{"compound": "LaPtGe2", "space_group": "Cmcm, No. 63", "system": "+3.6% uniaxial strain along [010]", "method": "r²SCAN", "density of states within about 0.2 eV of the Fermi energy [states/eV per atom]": 0.346, "strain energy [meV atom⁻¹]": 9.024, "axial stress under uniaxial loading (tensile positive) [GPa]": 3.728}
{"compound": "Ca2GdIn9", "space_group": "I4/mmm, No. 139", "method": "GGA-PBEsol", "formation energy per atom [eV atom⁻¹]": -0.40}